DFT results

Crystal & Space group & Functional & Bulk modulus [GPa] \\
\hline
Nb2TaC3 & P-3m1 & PET-OMAD-S (machine-learned potential) & 281 \\
InGa2As3 & I-4m2 & DFT-PBEsol & 63 \\
Ca4 S3 Te1 & #221 & DFT-PBE & 49 \\
delafossite copper scandium oxide & #166 & PET-OMAD-S (machine-learned potential) & 143 \\